{"compound": "AgCuF3", "space_group": "#139", "method": "r2SCAN meta-GGA", "density-of-states mass of conduction electrons [m_e]": 1.3, "effective density of states for electrons at T = 300 K [cm⁻³]": 3.8e+19, "gap to the next-higher conduction band in the same spin channel [eV]": 1.90, "energy of the opposite-spin conduction band minimum above the CBM [eV]": 0.33, "valence-band hole effective mass [m_e]": 1.5, "valence-band density-of-states effective mass [m_e]": 3.0}
{"compound": "KAuTe", "space_group": "#194", "method": "r²SCAN+rVV10", "compression modulus [GPa]": 34}
{"compound": "AgNi(CO3)2", "space_group": "#15", "method": "r²SCAN+U", "number of electrons in occupied 4d states per Ag atom": 9.5, "Ag 4d-band center vs. VBM (occupied states) [eV]": -2.68, "number of electrons in occupied 3d states per Ni atom": 8.2, "Ni 3d-band center vs. VBM (occupied states) [eV]": -3.37, "number of electrons in occupied 2p states per C atom": 1.4, "C 2p-band center vs. VBM (occupied states) [eV]": -6.88}
{"compound": "Ti2SiP3", "space_group": "#115", "method": "r2SCAN meta-GGA", "d_NN(Si–P) [Å]": 2.37, "d_NN(Ti–P) [Å]": 2.57}
{"compound": "SrAgSi", "space_group": "#119", "method": "r2SCAN meta-GGA", "bare intraband plasma frequency ħω_p [eV]": 2.88, "lowest unscreened intraband plasma energy over electric-field directions [eV]": 2.66, "position of the lowest plasmon resonance [eV]": 4.83, "above-plasmon transparency window width [eV]": 0.00, "localised surface plasmon Q factor (−ε_1/ε_2) for 633 nm light": 0.14, "percentage of solar radiation absorbed by an opaque slab [%]": 48}
{"compound": "CeNdOsI", "space_group": "#160", "method": "r²SCAN+rVV10", "mean atomic volume [Å^3/atom]": 29}
{"compound": "Gd2Cu2O2TeS", "space_group": "#99", "system": "155Gd Mössbauer spectroscopy", "method": "r2SCAN meta-GGA", "mean isomer shift δ with respect to a source in SmPd3 [mm/s]": 0.53}
{"compound": "NiSnSbO6", "space_group": "#15", "method": "r²SCAN+U", "Bader partial charge averaged over Ni sites [e]": 1.44, "Bader partial charge averaged over Sn sites [e]": 2.56, "Bader partial charge averaged over Sb sites [e]": 3.03, "Bader partial charge averaged over O sites [e]": -1.17}
{"compound": "Sr2Pd6Ge3", "space_group": "#189", "method": "r2SCAN meta-GGA", "electric field gradient (EFG) V_zz at strontium nuclei [×10²¹ V/m²]": 2.36, "η_Q(Sr)": 0.00, "abs(C_Q) for Sr [MHz]": 17.4, "highest Sr NQR frequency [MHz]": 2.90, "electric field gradient (EFG) V_zz at germanium nuclei [×10²¹ V/m²]": -4.71, "η_Q(Ge)": 0.99}
{"compound": "PdVS2", "space_group": "#187", "method": "r2SCAN meta-GGA", "remark": "metallic, and in good metals electrons carry most of the heat", "PBEsol Wiedemann-Franz electronic thermal conductivity κ_el at 300 K [W/m·K]": 21, "ratio of bulk modulus to shear modulus": 2.12, "longitudinal wave velocity [km s⁻¹]": 5.77, "v_t [km s⁻¹]": 3.10, "Debye sound velocity v_D [km s⁻¹]": 3.46, "T_Debye [K]": 410, "lower limit of lattice thermal conductivity [W/m·K]": 1.1}
{"compound": "La8Sn2Ge", "space_group": "#12", "method": "r2SCAN meta-GGA", "net spin moment [μB/atom]": 0.1}
{"compound": "Ca2Pd6Te", "space_group": "#12", "method": "r2SCAN meta-GGA", "Bader partial charge averaged over Ca sites [e]": 1.42, "Bader partial charge averaged over Pd sites [e]": -0.47, "Bader partial charge averaged over Te sites [e]": 0.00}
{"compound": "RbCoC4O4", "space_group": "#15", "method": "r2SCAN meta-GGA", "elastic tensor component C46 [GPa]": -0.4}
{"compound": "HoCoB5O10", "space_group": "#14", "method": "r²SCAN+U", "G [GPa]": 64.8, "Young's modulus E [GPa]": 172, "Poisson's ratio ν": 0.33, "ρ [g/cm3]": 4.83, "bulk modulus (K) [GPa]": 161, "elastic anisotropy (universal index)": 0.81}
{"compound": "BeAl2S4", "space_group": "#121", "method": "r2SCAN meta-GGA", "Bader partial charge averaged over Be sites [e]": 1.68, "Bader partial charge averaged over Al sites [e]": 2.35, "Bader partial charge averaged over S sites [e]": -1.59}
{"compound": "CoBiAs", "space_group": "P21/c", "method": "HSE06 hybrid DFT", "calculated energy band gap [eV]": 0.0}
{"compound": "C13H13N5O6", "space_group": "#2", "method": "r²SCAN+rVV10 shifted to the HSE06 gap", "long-wavelength refractive index": 1.83, "electronic contribution to the dielectric constant": 3.34, "refractive index at 589 nm": 1.94, "Δn(λ → ∞)": 0.498, "birefringence (λ = 589 nm)": 0.690, "photon energy hν at the 1 per micron onset of direct absorption [eV]": 3.12}
{"compound": "TaNb6W5", "space_group": "#71", "method": "r2SCAN meta-GGA", "spectral width of the indefinite-permittivity range [eV]": 0.00, "mean ε2 over 800–2500 nm (interband only, no Drude term)": 24}
{"compound": "YbFeGe", "space_group": "#12", "method": "r2SCAN meta-GGA", "highest spin moment in any atom-centred sphere [Bohr magnetons]": 2.77}
{"compound": "YRuIn3", "space_group": "Pm-3m", "method": "r2SCAN meta-GGA", "number of electrons in occupied 5p states per In atom": 2.0, "In 5p-band center vs. E_F (occupied states) [eV]": -3.06}
{"compound": "Cu3Ag", "space_group": "Cmcm", "method": "r2SCAN meta-GGA", "electronic DOS at the Fermi energy [per eV per atom]": 0.30}
{"compound": "Ca2CdIrO6", "space_group": "#148", "method": "r2SCAN meta-GGA", "density-of-states mass of conduction electrons [m_e]": 3.3, "effective density of states for electrons at T = 300 K [cm⁻³]": 1.5e+20, "gap to the next-higher conduction band in the same spin channel [eV]": 0.13, "valence-band hole effective mass [m_e]": 2.0, "valence-band density-of-states effective mass [m_e]": 1.9, "N_v at 300 K [cm⁻³]": 6.5e+19}
{"compound": "ZnSeO3", "space_group": "#12", "method": "r²SCAN+rVV10", "average QTAIM atomic volume of Zn [Å^3]": 8.3, "average QTAIM atomic volume of Se [Å^3]": 16.8, "average QTAIM atomic volume of O [Å^3]": 14.0}
{"compound": "MnCoB2", "space_group": "Pmc21", "method": "r2SCAN meta-GGA", "σ_abs/V for a small spherical nanoparticle in water at λ = 400–700 nm [μm²/μm³]": 16, "σ_abs/V for a small spherical nanoparticle in water at λ = 700–1350 nm [μm²/μm³]": 3.8}